formula; symmetry; case; method; remark; result
orthorhombic Al1 In1 Ra1 Te4; #23; uniaxial strain ∥ [100]: +2.4%; DFT (PBEsol); -; lowest optical phonon frequency at Γ (imaginary shown as negative) 23.33 1/cm
orthorhombic Cs1 F7 Lu1 Y1; #38; -; DFT (PBEsol); -; "lowest optical phonon frequency at Γ (imaginary shown as negative) 49.81 1/cm; mean electronic dielectric constant ε_∞ 2.347; static refractive index n(0) averaged over directions 1.532"
rhombohedral Cd2 Hg2 Te5 Zn1; #160; -; DFT (PBEsol); -; "lowest optical phonon frequency at Γ (imaginary shown as negative) 18.32 1/cm; lattice thermal conductivity at 300 K, averaged over x, y and z 1.719 W m⁻¹ K⁻¹; lattice contribution to the thermal conductivity normal to the c axis at 300 K 2.013 W m⁻¹ K⁻¹; isotropic average of the lattice thermal conductivity tensor at 300 K in the absence of isotopic disorder 1.731 W m⁻¹ K⁻¹"
tetragonal Al1 O6 Sr2 Ta1; #123; -; DFT (PBEsol); -; lowest optical phonon frequency at Γ (imaginary shown as negative) 81.50 1/cm
tetragonal TlInTe2; -; at 4.5 GPa; DFT (PBEsol); doubtful: differences from other cells or methods may come from unequal k-meshes, smearings or other settings; lowest optical phonon frequency at Γ (imaginary shown as negative) 31.21 1/cm
rhombohedral F6 Sr1 Ti1; #166; (0001) in-plane biaxial strain of -1.5%; SOGGA; -; "lowest optical phonon frequency at Γ (imaginary shown as negative) -59.09 1/cm; mean electronic dielectric constant ε_∞ 2.720; static refractive index n(0) averaged over directions 1.649; signed birefringence (n_ε − n_ω) 0.041"
Cd4Zn3S6Se; R3m; at 3 GPa; MACE-MPA-0 (machine-learned potential); -; lowest optical phonon frequency at Γ (imaginary shown as negative) 20.52 1/cm
orthorhombic Pb2 S1 Se2 Zn1; #44; -; DFT-LDA; -; lowest optical phonon frequency at Γ (imaginary shown as negative) -97.08 1/cm
1T-VSe2; P-3m1; +0.8% biaxial strain in the (0001) plane; HSE06+D3(BJ); -; lowest optical phonon frequency at Γ (imaginary shown as negative) 153.4 1/cm
SrCdSn; P63mc; -; HSE06 hybrid DFT; -; lowest optical phonon frequency at Γ (imaginary shown as negative) 67.67 1/cm
cubic perovskite SrSiO3; -; -; rigid-ion Morse (force field); -; lowest optical phonon frequency at Γ (imaginary shown as negative) 173.8 1/cm
In2Ga2S3Te; P3m1; -; rVV10; -; lowest optical phonon frequency at Γ (imaginary shown as negative) 19.39 1/cm
monoclinic Be2 Se3 Zn1; #9; (001) in-plane biaxial strain of +1.2%; DFT (PBEsol); -; "lowest optical phonon frequency at Γ (imaginary shown as negative) 73.90 1/cm; mean electronic dielectric constant ε_∞ 6.520; static refractive index n(0) averaged over directions 2.553"
hcp Au; #194; -; DFT-LDA; -; lowest optical phonon frequency at Γ (imaginary shown as negative) 41.94 1/cm
rhombohedral O9 Sr3 W2; #166; -; DFT (PBEsol); -; "lowest optical phonon frequency at Γ (imaginary shown as negative) -78.69 1/cm; mean electronic dielectric constant ε_∞ 4.923; static refractive index n(0) averaged over directions 2.219; signed birefringence (n_ε − n_ω) -0.122"
tetragonal Hf4 In1 Rh1; #123; (001) in-plane biaxial strain of +2.4%; PET-OMAD-S (machine-learned potential); -; lowest optical phonon frequency at Γ (imaginary shown as negative) 56.83 1/cm
Co2AlGe; P4/mmm; on the lattice of Co2AlSi; r2SCAN meta-GGA; -; lowest optical phonon frequency at Γ (imaginary shown as negative) 180.9 1/cm
NiAs-type NbS; #194; uniaxial strain ∥ [1-100]: +2%; MACE-MPA-0 (machine-learned potential); -; lowest optical phonon frequency at Γ (imaginary shown as negative) 124.0 1/cm
rhombohedral Al3 Ga4 P3 Sb4; #160; +6.75% shear deformation between [0001] and [1-100]; r2SCAN meta-GGA; -; lowest optical phonon frequency at Γ (imaginary shown as negative) 30.44 1/cm
tetragonal Ba5 O1 S1 Sb2; #123; -; DFT (PBEsol); -; lowest optical phonon frequency at Γ (imaginary shown as negative) -100.5 1/cm
rhombohedral Al2 B2 P3 Sb1; #160; -; PET-MAD-S 1.6 (machine-learned potential); -; "lowest optical phonon frequency at Γ (imaginary shown as negative) 77.52 1/cm; lattice thermal conductivity at 300 K, averaged over x, y and z 35.78 W m⁻¹ K⁻¹; lattice contribution to the thermal conductivity normal to the c axis at 300 K 45.01 W m⁻¹ K⁻¹; c-axis lattice thermal conductivity at 300 K 17.32 W m⁻¹ K⁻¹; isotropic average of the lattice thermal conductivity tensor at 300 K in the absence of isotopic disorder 36.46 W m⁻¹ K⁻¹"
cubic Bi1 Fe1 O6 Pb1 Sr1; #216; -; PET-OMat-S (machine-learned potential); not the ground state; lowest optical phonon frequency at Γ (imaginary shown as negative) -174.0 1/cm
rhombohedral Ag2 Br6 Ge1 Sn1; #146; uniaxial strain ∥ [0001]: -4.5%; HSE06 hybrid DFT; -; lowest optical phonon frequency at Γ (imaginary shown as negative) 25.30 1/cm
MgTi2O4 spinel; #227; uniaxial strain ∥ [001]: +2%; vdW-DF-C09; -; lowest optical phonon frequency at Γ (imaginary shown as negative) 167.7 1/cm
tetragonal As4 Pd4 Zr3; #121; -; r2SCAN meta-GGA; -; lowest optical phonon frequency at Γ (imaginary shown as negative) 89.22 1/cm
orthorhombic Al1 La2 Si2; #71; cell parameters taken from Y2AlSi2; PET-OMat-S (machine-learned potential); -; lowest optical phonon frequency at Γ (imaginary shown as negative) 67.75 1/cm
Ga5N4As; Imm2; on the lattice of Al5N4As; r2SCAN meta-GGA; -; lowest optical phonon frequency at Γ (imaginary shown as negative) 83.42 1/cm
PbCuAgGeS3Se; P1; -; PET-OMat-S (machine-learned potential); -; lowest optical phonon frequency at Γ (imaginary shown as negative) 23.06 1/cm
rhombohedral ordered Mg0.75Zn0.25Se; #166; -; DFT (PBEsol); -; lowest optical phonon frequency at Γ (imaginary shown as negative) 52.66 1/cm
tetragonal Au1 Pd1 Zr4; #97; cell parameters taken from Zr4PdCu; r2SCAN meta-GGA; -; lowest optical phonon frequency at Γ (imaginary shown as negative) 101.7 1/cm
orthorhombic Cu2GeSe3; -; (001) in-plane biaxial strain of -0.5%; PET-MAD-S 1.6 (machine-learned potential); -; lowest optical phonon frequency at Γ (imaginary shown as negative) 54.79 1/cm
triclinic Ca1 O5 Pb1 Zr1; #2; under uniaxial strain of +2.4% in the [100] direction, other dimensions fixed; DFT (PBEsol); -; "lowest optical phonon frequency at Γ (imaginary shown as negative) 55.91 1/cm; mean electronic dielectric constant ε_∞ 5.474; static refractive index n(0) averaged over directions 2.340"